Calculated properties

- Co$_{3}$Si(0001) surface (P6$_{3}$/mmc), slab thickness = 5.9 Å: DFT (PBEsol) work function 5.01 eV
- LiH (Fm-3m), (110) surface, 14.2 Å film: DFT (PBE) electron affinity 1.37 eV